Within PBEsol, triclinic ZrWSn₂Se₄S₄ [#2] is found to have a volume of 24.0 Å³ per atom.

trigonal BaSr₂ZrAl₂O₉ [#164] was studied in PET-OMat-S (machine-learned potential), where its volume equals 12.7 Å³ per atom.